Task: estimate the DFT-r2SCAN result for cubic AuNi4Yb (F-43m).
Answer: L* value 84, CIE a* -1, colour coordinate b* 4 and chroma C* 4

Task: estimate the DFT-r2SCAN result for tetragonal Ga4Cu3IrY2 (P-4m2).
Answer: L* value 79, CIE a* 4, colour coordinate b* 9 and chroma C* 10

Task: estimate the DFT-r2SCAN result for orthorhombic Al4RuBa (Pmma).
Answer: L* value 72, CIE a* 1, colour coordinate b* -2 and chroma C* 2

Q: What does DFT-r2SCAN give for MgAl2Si2 (P-3m1)?
A: The L* value is 79, the CIE a* is -3, the colour coordinate b* is -6 and the chroma C* is 7.

Q: What does DFT-r2SCAN give for tetragonal Al2Pd8Se (P4/mmm)?
A: The L* value is 84, the CIE a* is 0.00, the colour coordinate b* is 4 and the chroma C* is 4.

Q: What does DFT-r2SCAN give for CaAgZn11 (C2/m)?
A: The L* value is 88, the CIE a* is 0.00, the colour coordinate b* is 0.00 and the chroma C* is 0.00.

Q: What does DFT-r2SCAN give for tetragonal FeNbTa (I4mm)?
A: The L* value is 81, the CIE a* is 2, the colour coordinate b* is 0.00 and the chroma C* is 2.

Q: What does DFT-r2SCAN give for hexagonal InZn2Pd (P6_3/mmc)?
A: The L* value is 85, the CIE a* is -4, the colour coordinate b* is -2 and the chroma C* is 4.

Task: estimate the DFT-r2SCAN result for EuPt4B (P6/mmm).
Answer: L* value 80, CIE a* -1, colour coordinate b* 5 and chroma C* 5

Task: estimate the DFT-r2SCAN result for orthorhombic Zn3IrZr4 (Pmmm).
Answer: L* value 80, CIE a* 1, colour coordinate b* 4 and chroma C* 5

Q: What does r2SCAN+rVV10 give for Y6WTe2 (P-62m)?
A: The L* value is 78, the CIE a* is -1, the colour coordinate b* is 12 and the chroma C* is 12.

Q: What does DFT-r2SCAN give for Y2RuCuC (P4/mmm)?
A: The L* value is 74, the CIE a* is -1, the colour coordinate b* is 1 and the chroma C* is 2.

Task: estimate the DFT-r2SCAN result for tetragonal Sn2Ir2Ba (P4/nmm).
Answer: L* value 77, CIE a* -4, colour coordinate b* 4 and chroma C* 6

Task: estimate the DFT-r2SCAN result for monoclinic Sc5O5N (C2/m).
Answer: L* value 68, CIE a* 10, colour coordinate b* 73 and chroma C* 74

Task: estimate the DFT-r2SCAN result for tetragonal CdRh2Ti (P4/mmm).
Answer: L* value 77, CIE a* 3, colour coordinate b* 5 and chroma C* 5

Task: estimate the DFT-r2SCAN result for La3Au7Si4 (C2/m).
Answer: L* value 79, CIE a* 0.00, colour coordinate b* 2 and chroma C* 2

Q: What does DFT-r2SCAN give for monoclinic Ga3CuSc3 (C2/m)?
A: The L* value is 75, the CIE a* is 0.00, the colour coordinate b* is 7 and the chroma C* is 7.

Task: estimate the DFT-r2SCAN result for orthorhombic GaPdPr (Pnma).
Answer: L* value 77, CIE a* 5, colour coordinate b* 8 and chroma C* 10

Q: What does DFT-r2SCAN give for tetragonal AlZnAu2 (P4mm)?
A: The L* value is 83, the CIE a* is 2, the colour coordinate b* is -2 and the chroma C* is 3.

Q: What does DFT-r2SCAN give for tetragonal Pd2NiMg (P4/mmm)?
A: The L* value is 82, the CIE a* is 4, the colour coordinate b* is 4 and the chroma C* is 6.

Task: estimate the DFT-r2SCAN result for orthorhombic W6Ta5Ti (Immm).
Answer: L* value 74, CIE a* 3, colour coordinate b* -1 and chroma C* 3

Task: estimate the DFT-r2SCAN result for monoclinic Ga2PtRh3 (P2/m).
Answer: L* value 81, CIE a* 0.00, colour coordinate b* 1 and chroma C* 1

Task: estimate the DFT-r2SCAN result for cubic PdRuY2 (Fm-3m).
Answer: L* value 77, CIE a* 2, colour coordinate b* 11 and chroma C* 11

Task: estimate the DFT-r2SCAN result for trigonal Th2CH2 (P-3m1).
Answer: L* value 67, CIE a* 5, colour coordinate b* 11 and chroma C* 12

Q: What does DFT-r2SCAN give for monoclinic RhSc3Si3 (C2/m)?
A: The L* value is 72, the CIE a* is 1, the colour coordinate b* is -2 and the chroma C* is 2.

Task: estimate the DFT-r2SCAN result for orthorhombic Cu3La (Pmmn).
Answer: L* value 80, CIE a* 6, colour coordinate b* 7 and chroma C* 9

Q: What does DFT-r2SCAN give for tetragonal Rh4RuSc5 (P4/mmm)?
A: The L* value is 72, the CIE a* is 8, the colour coordinate b* is 13 and the chroma C* is 15.

Task: estimate the DFT-r2SCAN result for hexagonal PtNi3 (P6_3/mmc).
Answer: L* value 85, CIE a* 2, colour coordinate b* 5 and chroma C* 5

Task: estimate the DFT-r2SCAN result for LaYRu2Sn2 (Cm).
Answer: L* value 75, CIE a* 1, colour coordinate b* 3 and chroma C* 3

Q: What does DFT-r2SCAN give for monoclinic Au2RhCa8 (C2/m)?
A: The L* value is 82, the CIE a* is 0.00, the colour coordinate b* is 4 and the chroma C* is 4.

Task: estimate the DFT-r2SCAN result for cubic Rh3ScC (Pm-3m).
Answer: L* value 80, CIE a* -6, colour coordinate b* 4 and chroma C* 7

Task: estimate the DFT-r2SCAN result for hexagonal Ti3PtN2 (P6_3/mmc).
Answer: L* value 79, CIE a* 2, colour coordinate b* -1 and chroma C* 2